First-principles data

Task: estimate the r2SCAN result for La4Y3 [I4/mmm].
Answer: ε1 at 633 nm -5.4 and optical dielectric constant (imaginary part, 633 nm) 21

Q: What does HSE06 give for K2NaCo2F7 [C2]?
A: The calculated energy band gap is 5.10 eV.

Task: estimate the r2SCAN result for Ga3Ru2Ca2 [C2/m, No. 12].
Answer: principal component of the electric field gradient at the calcium site -3.74 ×10²¹ V/m², asymmetry parameter of the electric field gradient at Ca 0.31, modulus of the calcium nuclear quadrupole coupling e²Qq/h 3.69 MHz, highest nuclear quadrupole resonance frequency of calcium 0.782 MHz, principal component of the electric field gradient at the ruthenium site -10.4 ×10²¹ V/m² and asymmetry parameter of the electric field gradient at Ru 0.42

Q: What does r2SCAN+rVV10 give for AuGeSb [C2, No. 5]?
A: The Sb 5s PDOS per atom integrated over occupied states is 1.7, the DOS-weighted average of E − EF over occupied Sb 5s states is -9.66 eV, the Sb 5p PDOS per atom integrated over occupied states is 3.3 and the DOS-weighted average of E − EF over occupied Sb 5p states is -3.40 eV.

Q: What does r2SCAN shifted to the HSE06 gap give for CaPdO3 [R-3]?
A: The refractive index at 589 nm (E ⊥ c) is 2.65 and the refractive index along the c axis at 589 nm is 2.40.

Q: What does r2SCAN give for Sc3TeSe [P21/m]?
A: The magnetization M is 0.00 μB per atom.

Task: estimate the r2SCAN result for GaZn2AgS4 [I-42m, No. 121].
Answer: energy offset between the first and second valence bands 0.00 eV

Task: estimate the r2SCAN result for Pd4NiLa2Sb3 [P-4m2, No. 115].
Answer: enthalpy of formation -0.84 eV/atom

Task: estimate the r2SCAN result for the 119Sn Mössbauer spectrum of SnZnAgSc [Pmmm, No. 47].
Answer: tin isomer shift referenced to SnO2 or CaSnO3 1.96 mm/s, quadrupole splitting ΔEQ of Sn -1.77 mm/s, principal component of the electric field gradient at the tin site 21.4 ×10²¹ V/m² and asymmetry parameter of the electric field gradient at Sn 0.07

Q: What does r2SCAN+SOC give for Zn2KCs3Br8 [P-3m1, No. 164]?
A: The r2SCAN+SOC band gap is 4.39 eV.

Q: What does r2SCAN+rVV10 give for C16H14CuN8 [P21/c]?
A: The width of the fully spin-polarized energy window below the VBM is 0.15 eV and the conduction band edge splitting ΔEc between spin channels is 0.76 eV.

Q: What does r2SCAN+SOC give for Ag8GeS6 [Pmn21]?
A: The valence-band spin-splitting energy is 70 meV, the spin-splitting parameter α of the valence band is 1.1 eV Å and the spin splitting ΔCB is 0.00 meV.

Task: estimate the r2SCAN result for CeAl4C4 [I4/m].
Answer: enthalpy of formation -0.30 eV/atom

Task: estimate the r2SCAN result for Mg2Sr3P4 [C2/m, No. 12].
Answer: pressure coefficient of the band gap dE_g/dP -19.0 meV/GPa, calculated bandgap volume deformation potential αV 1.00 eV, calculated rate of change of the minimum vertical gap with the natural logarithm of volume 0.95 eV and bulk modulus 52.7 GPa

Q: What does r2SCAN give for GaScY2O [P4/mmm, No. 123]?
A: The ε1 at 633 nm is -2.1 and the optical dielectric constant (imaginary part, 633 nm) is 26.

Q: What does HSE06 give for Hf2MnTl2S6 [C2/m, No. 12]?
A: The calculated minimum vertical gap between the valence and conduction bands is 2.21 eV and the calculated SOC-corrected band gap is 2.03 eV.